DFT results

[HSE] NiRu2Ti (space group P4/mmm, No. 123) (remark: without LO-TO splitting): highest phonon wavenumber at q = 0 (without LO–TO splitting) = 255 cm⁻¹
[GW (G0W0@r2SCAN)] Be2MgP2 (space group P-3m1, No. 164): computed electronic band gap = 1.6 eV
[GGA-PBEsol] Ni2B (space group I4/mcm, No. 140), +1% biaxial strain in the (001) plane: lowest zone-centre optic mode frequency (negative when imaginary) = 155.4 cm⁻¹
[HSE] MoW2B2 (space group P4/mbm, No. 127): lowest zone-centre optic mode frequency (negative when imaginary) = 102.9 cm⁻¹
[GGA-PBEsol] Sr2Ga2Al2TeS7 (space group Cm), +2.4% uniaxial strain along [100], other dimensions held (remark: without LO-TO splitting): highest phonon wavenumber at q = 0 (without LO–TO splitting) = 453 cm⁻¹
[BEEF-vdW] HfTh2O3I6 (space group Cm): ΔE_f = -2.2 eV/atom
[PET-OMAD-S+D3(BJ) (machine-learned potential)] Al2SSe2 (space group I41md, No. 109) (remark: without LO-TO splitting): highest phonon wavenumber at q = 0 (without LO–TO splitting) = 499 cm⁻¹
[HSE06+D3(BJ)] TeS2 (space group C2, No. 5), +2.4% biaxial strain in the (100) plane: computed electronic band gap = 1.7 eV
[WC] Sn7Ge4Si (space group P3m1), +2.4% biaxial strain in the (0001) plane, other dimensions held: DOS within ~0.4 eV of E_F = 0.130 states/eV per atom
[GGA-PBEsol] Co2TaB4 (space group Immm, No. 71): ΔE_f = -0.6 eV/atom
[OFR2] ZnSrSi3 (space group I4mm, No. 107): average volume per atom = 19 Å³/atom
[GGA-PBEsol] Heusler GaMnCo2, +2% biaxial strain in the (111) plane, other dimensions held: DOS within ~0.2 eV of E_F = 0.614 states/eV per atom, mean Fermi velocity ⟨v_F⟩ = 1.860 10⁵ m/s, spin polarisation in the vicinity of the Fermi level = 67.55 %, maximum local spin moment = 2.711 μ_B, ΔE vs. the undeformed cell = 14.41 meV atom⁻¹, half-trace of the in-plane stress tensor (compression negative) = 9.719 GPa; vs expt.: unstrained GaMnCo2 (L21, Fm-3m): ordered moment 3 μB (for Mn)
[HSE] Ga3InPSb2As (space group Pmm2, No. 25), -1% uniaxial strain along [001]: computed E_g (direct) = 0.512 eV, ΔE vs. the undeformed cell = 0.578 meV atom⁻¹, σ (uniaxial, tension positive) = -0.691 GPa
[DD-PBE0+SOC] HSbS2 (space group C2/m, No. 12), +1.6% biaxial strain in the (010) plane: computed E_g (direct) = 2.231 eV
[GGA-PBEsol] Zn2PbCs2S4 (space group C2/m, No. 12): bulk modulus = 31 GPa
[HSE12] CsNaMgSe2 (space group I-4m2): optical absorption threshold at 10 per micron = 4.461 eV, reflectance at 589 nm = 11.90 %, real part of the complex refractive index at 589 nm = 2.054, optical extinction coefficient at a wavelength of 589 nm = 0.000, real part of the complex refractive index at 193 nm = 2.141, optical extinction coefficient at a wavelength of 193 nm = 1.229
[GGA-PBEsol] IrTiSr (space group P4/nmm, No. 129): electrical resistivity at 300 K = 72 μΩ·cm
[r²SCAN] Tl2YLuTe3S (space group Pm, No. 6), on the lattice of LaYTl2Te3S: lowest zone-centre optic mode frequency (negative when imaginary) = 24.88 cm⁻¹, mean electronic dielectric constant ε_∞ = 7.686, polarization-averaged long-wavelength refractive index = 2.772
[HSE] Pd2CoAgAs2 (space group P-4m2, No. 115) (remark: doubtful): average volume per atom = 16 Å³/atom
[r²SCAN] FeCr3W2 (space group Amm2, No. 38): average volume per atom = 13 Å³/atom
[r²SCAN] CuHfSiP (space group P4/nmm, No. 129): ρ_calc = 8.394 g/cc, average nearest-neighbor distance = 2.505 angstrom, lattice parameter a = 3.551 angstrom, unit cell dimension c = 9.445 angstrom, average distance from the Hf site to its 12 nearest neighbors = 2.867 angstrom
[r2SCAN+rVV10] ZnFe2Ti3 (space group P4/mmm, No. 123), at 2.5 GPa: DOS within ~0.2 eV of E_F = 0.335 states/eV per atom
[TM] FePt4 (space group I4/m) (remark: doubtful: it includes the strain energy of another functional's geometry): ΔE_f = -0.1 eV/atom
[r²SCAN] InGaN2 (space group R-3m), at 3 GPa (remark: without LO-TO splitting): highest phonon wavenumber at q = 0 (without LO–TO splitting) = 603 cm⁻¹
[HSE] Sn2ReHfS8 (space group C2/m, No. 12): DOS within ~0.4 eV of E_F = 0.326 states/eV per atom
[r²SCAN] In4GeBi2S (space group I-42m, No. 121) (remark: without LO-TO splitting): highest phonon wavenumber at q = 0 (without LO–TO splitting) = 205 cm⁻¹
[vdW-DF2] Ga4SiGeS2 (space group I-4): ΔE_f = -0.4 eV/atom
[r²SCAN] Mg3SSe2 (space group Immm, No. 71), -1% biaxial strain in the (001) plane: lowest zone-centre optic mode frequency (negative when imaginary) = 112.5 cm⁻¹, κ_l,avg (300 K) = 6.910 W/m-K, directionally averaged lattice thermal conductivity at 300 K without isotope scattering = 7.073 W/m-K
[r²SCAN] Ga4HgP4Se (space group R3m, No. 160), +0.75% biaxial strain in the (0001) plane: ΔE vs. the undeformed cell = 1.288 meV atom⁻¹, half-trace of the in-plane stress tensor (compression negative) = 1.245 GPa
[PET-MAD-S 1.6 (machine-learned potential)] Cd2Si2PSbAs2 (space group C2, No. 5), +1% uniaxial strain along [010]: ΔE vs. the undeformed cell = 0.415 meV atom⁻¹, σ (uniaxial, tension positive) = 0.570 GPa
[HSE] YSH (space group P63/mmc, No. 194), +1% biaxial strain in the (11-20) plane (remark: without LO-TO splitting): highest phonon wavenumber at q = 0 (without LO–TO splitting) = 1214 cm⁻¹
[r²SCAN] half-Heusler PtHfGe (space group F-43m, No. 216), at 5 GPa: computed E_g (direct) = 1.851 eV